| Compound | Symmetry | System | Theory | Remark | Result |
|---|---|---|---|---|---|
| single ruthenium adatom on Cu(100) whose surface layer is a quarter Ta | - | - | r2SCAN+rVV10 | the added element's arrangement is assumed | closest Ta separation at the diffusion saddle point (lowest-barrier hop) 2.20 Å; hTS of the easiest hop (zero at the clean surface's outermost atom) 1.66 Å; Bader charge at the transition state for the most favourable hop -0.32 e; abs(μ_spin) on the adatom (Hirshfeld, easiest-hop saddle) 0.92 μB |
| a shorted capacitor of tetragonal (P4mm) KNbO3 (001) between VO2-ended SrVO3(001) electrodes | - | 17 cation planes thick, ending in KO, cubic perovskite SrVO3 strained to fit the film, abrupt single-domain model, planes counted from the interface that the polarization points away from | r2SCAN+rVV10 | not checked against measurements | mean cation Bader charge q_Bader in cation plane 1 0.84 e; mean cation Bader charge q_Bader in cation plane 2 2.84 e; mean cation Bader charge q_Bader in cation plane 3 0.83 e; mean cation Bader charge q_Bader in cation plane 4 2.85 e; mean cation Bader charge q_Bader in cation plane 5 0.83 e; mean cation Bader charge q_Bader in cation plane 6 2.85 e |
| single gas-phase pair of neutral Na and Te atoms | - | lowest electronic state found, spin-unrestricted | scalar-relativistic r2SCAN | - | number of spin-up minus spin-down electrons with the atoms 0.25 Å apart 3; number of spin-up minus spin-down electrons with the atoms 0.3 Å apart 3; number of spin-up minus spin-down electrons with the atoms 0.35 Å apart 1; number of spin-up minus spin-down electrons with the atoms 0.45 Å apart 1; number of spin-up minus spin-down electrons with the atoms 0.5 Å apart 1; number of spin-up minus spin-down electrons with the atoms 0.6 Å apart 1 |
| gas-phase ion-pair process e⁻ + HfF2(OH)2 → HfF2(OH)⁺ + OH⁻ + e⁻ | - | - | PBE0-D3(BJ)//ωB97X-D3(BJ) | not checked against measurements | reaction threshold energy from thermochemistry at 0 K 11.44 eV |
| CH2CNH on Hf/N-terminated HfN(100) | - | - | rev-vdW-DF2 | this method missed its lab check | chemisorption or physisorption energy (negative if bound) -2.53 eV; ΔE_form with CH4, NH3 and H2 gases as the energy reference 1.78 eV |
| step in which adsorbed CH2C(O)CHC(CH2)O and adsorbed O react to give adsorbed CH2C(O)CHC(CH)O and adsorbed OH on Mo(321) | - | - | optB88-vdW//rev-vdW-DF2 | the same calculation in rev-vdW-DF2 missed its lab check | ΔE‡ from the separately adsorbed reactants 1.33 eV |
| Al | Fm-3m, cubic | loosely packed step along the [11-2] direction on the (111) facet, unreconstructed, one layer high, from the vicinal (132) surface with terraces 5.7 Å wide, for the Al atom with 6 neighbours within 3.41 Å | GGA-PBEsol | - | atomic shift from the bulk-truncated position perpendicular to the vicinal plane (positive toward the vacuum) -0.13 Å; average bond length change relative to bulk -2.6 % |
| RP-structured Sr2TiO4 | - | (001) film at -0.5% biaxial strain, space group I4/mmm | DD-PBE0 on r2SCAN+rVV10 geometries | not checked against measurements | computed energy gap 3.85 eV |
| single gas-phase pair of neutral Ti and Re atoms | - | lowest electronic state found, positive if the Re end is positive | scalar-relativistic r2SCAN | - | dipole moment at R = 1.3 Å -3.88 D; dipole moment at R = 1.4 Å -3.87 D; dipole moment at R = 1.5 Å -3.78 D; dipole moment at R = 1.6 Å -3.70 D; dipole moment at R = 1.8 Å -3.19 D; dipole moment at R = 2 Å -3.15 D |
| 4H-SiC | - | Cl–P complex (Cl_C–P_C), 4H polytype, charge -1, C1 symmetry | HSE06 at r2SCAN's lattice | - | interatomic distance d_P–Si from the defect P, averaged over 4 adjacent Si atoms 2.123 Å |
| an isolated pair of neutral Kr and Xe atoms | - | lowest electronic state found, relative to the separate atoms | scalar-relativistic Hartree-Fock | the same calculation in r2SCAN missed its lab check on noble gases' repulsion below 80 eV | pair interaction energy at an interatomic distance of 0.3 Å 11302.4 eV; pair interaction energy at an interatomic distance of 0.35 Å 7737.9 eV; pair interaction energy at an interatomic distance of 0.4 Å 5342.2 eV; pair interaction energy at an interatomic distance of 0.45 Å 3799.9 eV; pair interaction energy at an interatomic distance of 0.5 Å 2800.8 eV; pair interaction energy at an interatomic distance of 0.6 Å 1637.3 eV |
| polar o-phase of HfO2 (Pca2_1) with Si substituting 6.25% of the cations and 1.56% of the O sites left vacant without charge compensation | - | stress-free, one quasi-random Hf30Si2O63 cell | LDA | not checked against measurements | bulk modulus K (VRH) 222 GPa; Hill-averaged shear modulus 103 GPa |
| adlayer of dmbd on Ru(0001) | - | 1.59 nm² cell, dmbd: 2,3-dimethylbutadiene | rev-vdW-DF2 | - | work function at a coverage of 2.5 per nm² 3.55 eV; mean atoms-in-molecules (Bader) net charge per adsorbate at 2.5 per square nanometre -0.63 e |
| amorphous SiO2 dried to 1.4 free OH per nm², with strained Si atoms exposed | - | reaction SnCl4 → SnCl3* + Cl* (opening one of the surface's Si-O bonds), 1.45 nm² cell | r2SCAN+rVV10 | an unconfirmed saddle; one patch of a glass that a learned potential made; the slab has a lower form | QTAIM charge of the reacting Si atom at the transition state 3.31 e; QTAIM charge of the reacting O atom at the transition state -1.62 e; QTAIM charge of the reacting Sn atom at the transition state 2.13 e; QTAIM charge of the reacting Cl atom at the transition state -0.54 e |
| vacancy on the Os sublattice at the Al-terminated (100) surface of CsCl-type OsAl | - | ideal cut, lowest-energy termination | RPBE | not checked against measurements; uses lower magnetic states in which it wasn't relaxed | E_form^eff (T = 300 °C, vs. bulk crystal at exact stoichiometry) 0.86 eV |
| loss of one Cl atom from adsorbed RuCl2(CO) to the surface, forming RuCl(CO)* and Cl*, on Al-terminated RuAl(100) | - | - | harmonic transition-state theory on rev-vdW-DF2 | this method missed its lab check on barriers | decadic logarithm of the forward rate coefficient in s⁻¹ at 200 °C 11.2; decadic logarithm of the forward rate coefficient in s⁻¹ at 300 °C 11.5; decadic logarithm of the forward rate coefficient in s⁻¹ at 400 °C 11.7; log₁₀(k_−1/s⁻¹), reverse step, per site with θ = 1 for each reacting adsorbate, T = 300 °C 8.5 |
| Pt5CdAs | P4/mmm, tetragonal | r2SCAN structure | PBEsol + Boltzmann transport with a constant mean free path | not checked against measurements | Δρ⊥/ρ0 (orbital, averaged over three axes, Bλ = 100 T·nm) 1.9 %; Δρ⊥/ρ0 (orbital, averaged over three axes, Bλ = 1000 T·nm) 38 %; longitudinal orbital magnetoresistance Δρ/ρ at Bℓ = 100 T nm, averaged over three axes 0.73 %; longitudinal orbital magnetoresistance Δρ/ρ at Bℓ = 1000 T nm, averaged over three axes 15 % |
| amorphous In-Zn-O with In:Zn = 1:5 | - | O atom (bonded to 2 In and 2 Zn; 2.88 Å from the defect) at an O vacancy holding one H (charge -1; as H on metal; the missing O was bonded to 3 In; nearest metals In at 2.1 Å, In at 2.1 Å, In at 2.3 Å, In at 3.5 Å and Zn at 3.5 Å) | r²SCAN | not checked against measurements; a learned potential made the glass; it may ionize in a larger cell; metals trap two of the electrons, and in HSE06 such forms are almost never as stable as charge +1; without the cell's charged background, about 0.2 eV higher per unit of positive charge; with the core hole its sign may differ | initial-state contribution to the O 1s binding energy shift from the average over O atoms in the defect-free film 0.02 eV; initial-state contribution to the O 1s binding energy shift, referenced to the same atom with no defect present 0.03 eV |
| (-111) facet of monoclinic HfO2 hydroxylated to 2.3 terminal and 2.3 bridging OH sites per nm² | - | band of the skeletal bend at Si bonded to two C, N and O (mixed with the Hf-O stretch of O bonded to Hf and Si; the higher in wavenumber of 2 such; one mode per cell) at the reacting site after the step O-H* + SiMe2(NMe2)2 → O-SiMe2(NMe2)* + HNMe2, 1.3 nm² cell | GGA-PBEsol | such values missed their lab check in r2SCAN+rVV10; the product may have lower forms; less sure, as it couples to atoms that were held | harmonic wavenumber 473 cm-1 |
| gas-phase reaction MoOF4 → MoF4 + O | - | - | a collision-limit estimate on PBE0-D3(BJ) | not checked against measurements | log10 of an upper bound on the high-pressure rate constant in s⁻¹ at 200 °C -42.2; log10 of an upper bound on the high-pressure rate constant in s⁻¹ at 300 °C -31.7; log10 of an upper bound on the high-pressure rate constant in s⁻¹ at 400 °C -24.2 |
| ZnInGaO4 | R3m, rhombohedral | P atom occupying a Ga lattice site, ordered model, charge +2, no free-carrier scattering, 1e20 defects/cm³, averaged over directions | PBEsol (partly with r2SCAN force constants) + T-matrix and Boltzmann transport | the same calculation in r2SCAN missed its lab check on dopants that give free carriers; the defect's scattering is probably a little low; the real, disordered material conducts heat much less well; probably a little high, from the phonon mesh | κL reduction at 300 K 13 %; added lattice thermal resistivity Δ(1/κL) at 300 K 6.6 m K/kW |
| MgO | Fm-3m | Os on Mg's site, in its lowest form at each charge | HSE06 | not checked against measurements | change in defect formation energy at -1.5% volumetric strain under hydrostatic deformation, charge state 0 31 meV; change in defect formation energy at +1.5% volumetric strain under hydrostatic deformation, charge state 0 -27 meV; E_f(ε) − E_f(0) for charge state q = 0, biaxial strain ε = -2% in the (001) plane, most favorable orientation 82 meV; E_f(ε) − E_f(0) for charge state q = 0, biaxial strain ε = +2% in the (001) plane, most favorable orientation -25 meV; change in defect formation energy at -1% strain under uniaxial stress along [110] for charge state 0, most favorable orientation 11 meV; change in defect formation energy at +1% strain under uniaxial stress along [110] for charge state 0, most favorable orientation -13 meV |
| Ge(111) surface with H termination | - | reaction SnH4(g) + H* → SnH3* + H2(g) (exchange with a surface group; the two bonds swap partners) at a surface Ge atom, 1.25 nm² cell | transition-state theory on rev-vdW-DF2//r2SCAN+rVV10 | not checked against measurements | base-10 logarithm of the per-site rate (s⁻¹, per free site) of barrier crossing from the gas at 1 Torr and 300 °C -7.6; base-10 logarithm of the per-site rate (s⁻¹, per free site) of barrier crossing from the gas at 1 Torr and 400 °C -5.9; base-10 logarithm of the per-site rate (s⁻¹, per free site) of barrier crossing from the gas at 1 Torr and 500 °C -4.6 |
| rutile SnO2 | - | Rh atom occupying a Sn lattice site | DD-RSH-CAM | less sure for a partly filled d or f shell; the host's gap may be too wide | (0/+) defect level above the top of the valence band 1.53 eV; (0/+) defect level below the bottom of the conduction band 2.61 eV; (-/0) defect level above the top of the valence band 2.82 eV; (-/0) defect level below the bottom of the conduction band 1.32 eV |